Measurements on Pb2O(SO4) (C2/m) find a density of 6.92 g/cm³ (lanarkite, given as specific gravity). Pb2O(SO4) (C2/m) was studied in r2SCAN+rVV10, where its mass per unit volume equals 7.16 g/cm^3, its energy above the convex hull of competing phases equals -10 meV atom⁻¹ and its E_coh equals 4.51 eV atom⁻¹.

hexagonal BeNi3Sc3Si2 (P-62m) was studied in r²SCAN, where its mass per unit volume equals 4.86 g/cm^3, its energy above the convex hull of competing phases equals 75 meV atom⁻¹, its E_coh equals 5.02 eV atom⁻¹ and its D(EF) equals 0.54 per eV per atom.

rhombohedral Y2K2H5 (R-3m) was studied in GGA-PBE, where its mass per unit volume equals 2.54 g/cm^3, its energy above the convex hull of competing phases equals 167 meV atom⁻¹, its E_coh equals 2.74 eV atom⁻¹ and its D(EF) equals 0.33 per eV per atom.

orthorhombic SnAg2RaTe4 (Ama2) was studied in r2SCAN+rVV10, where its mass per unit volume equals 6.28 g/cm^3, its energy above the convex hull of competing phases equals 12 meV atom⁻¹ and its E_coh equals 3.32 eV atom⁻¹.

Within r²SCAN, tetragonal ordered Cd0.5Zn0.5Te (P-4m2) is found to have a mass per unit volume of 5.66 g/cm^3, an energy above the convex hull of competing phases of 13 meV atom⁻¹ and an E_coh of 2.33 eV atom⁻¹.

GeSi2O6 (I-42d) was studied in r²SCAN, where its mass per unit volume equals 2.75 g/cm^3, its energy above the convex hull of competing phases equals 40 meV atom⁻¹ and its E_coh equals 5.94 eV atom⁻¹.

tetragonal In2BeTe4 (I-42m) was studied in GGA-PBE, where its mass per unit volume equals 4.71 g/cm^3, its energy above the convex hull of competing phases equals 93 meV atom⁻¹ and its E_coh equals 2.81 eV atom⁻¹.

cubic HfEuO3 (Pm-3m) was studied in r2SCAN+rVV10, where its mass per unit volume equals 9.11 g/cm^3, its energy above the convex hull of competing phases equals 65 meV atom⁻¹ and its E_coh equals 7.15 eV atom⁻¹.

Within r²SCAN, tetragonal MnLaSb (P4/nmm) is found to have a mass per unit volume of 6.73 g/cm^3, an energy above the convex hull of competing phases of 277 meV atom⁻¹, an E_coh of 3.98 eV atom⁻¹ and a D(EF) of 0.62 per eV per atom.

Within r2SCAN+U, monoclinic AlMnLa2O6 (P21/c) is found to have a mass per unit volume of 6.56 g/cm^3 and an energy above the convex hull of competing phases of 19 meV atom⁻¹.

triclinic RuK3O4 (P-1) was studied in r²SCAN, where its mass per unit volume equals 3.43 g/cm^3 and its E_coh equals 3.98 eV atom⁻¹.

RbOH·2H2O (I4mm) was studied in r2SCAN+D3, where its mass per unit volume equals 2.69 g/cm^3 and its energy above the convex hull of competing phases equals 16 meV atom⁻¹.

Within r²SCAN, tetragonal IrNdAsH (P4/nmm) is found to have a mass per unit volume of 10.58 g/cm^3, an energy above the convex hull of competing phases of 98 meV atom⁻¹ and a D(EF) of 0.31 per eV per atom.

monoclinic ordered AgTa0.5Nb0.5O3 (P21/c) was studied in r²SCAN, where its mass per unit volume equals 8.03 g/cm^3, its energy above the convex hull of competing phases equals 13 meV atom⁻¹ and its E_coh equals 5.87 eV atom⁻¹.

rhombohedral NiBaO2 (R-3m) was studied in r2SCAN+U, where its mass per unit volume equals 6.75 g/cm^3 and its energy above the convex hull of competing phases equals 308 meV atom⁻¹.

Within GGA-PBE, tetragonal FeSrO4 (I41/amd) is found to have a mass per unit volume of 3.62 g/cm^3, an energy above the convex hull of competing phases of -63 meV atom⁻¹ and an E_coh of 4.92 eV atom⁻¹.

Li3Sc3Pt2Sn3 (P3m1) was studied in r²SCAN, where its mass per unit volume equals 7.51 g/cm^3 and its E_coh equals 4.26 eV atom⁻¹.

Within r²SCAN, rhombohedral AlMn2GeTe6 (R3) is found to have a mass per unit volume of 5.58 g/cm^3, an energy above the convex hull of competing phases of 70 meV atom⁻¹, an E_coh of 3.08 eV atom⁻¹ and a D(EF) of 0.37 per eV per atom.

Measurements on CsI (CsCl type, Pm-3m) find a density of 4.51 g/cm³. Measurements on CsI (Pm-3m) find a cohesive energy of 127 kcal/mol (eight-coordinate structure). Within GGA-PBE, hexagonal CsI (P-6m2) is found to have a mass per unit volume of 0.83 g/cm^3, an energy above the convex hull of competing phases of 162 meV atom⁻¹ and an E_coh of 2.42 eV atom⁻¹.

Experimentally, CrF2 (P21/c) has a density of 3.79 g/cm³ (monoclinic). Within r2SCAN+U, monoclinic CrF2 (P21/c) is found to have a mass per unit volume of 3.81 g/cm^3 and an energy above the convex hull of competing phases of 14 meV atom⁻¹.

cubic MnHg3Te4 (P-43m) was studied in r²SCAN, where its mass per unit volume equals 7.03 g/cm^3, its energy above the convex hull of competing phases equals 6 meV atom⁻¹ and its E_coh equals 2.00 eV atom⁻¹.

Within r²SCAN, cubic Pt7Ca12 (Im-3) is found to have a mass per unit volume of 5.99 g/cm^3, an energy above the convex hull of competing phases of 166 meV atom⁻¹, an E_coh of 4.11 eV atom⁻¹ and a D(EF) of 0.30 per eV per atom.

Experiment gives BaGa2SnSe6 (trigonal, R3) a density of 5.253 g/cm³ (153 K, calculated from X-ray cell). Within GGA-PBEsol, BaGa2SnSe6 (P1) is found to have a mass per unit volume of 5.31 g/cm^3.

Within r2SCAN+U, monoclinic Mn2O4H (P21) is found to have a mass per unit volume of 4.75 g/cm^3 and a D(EF) of 0.14 per eV per atom.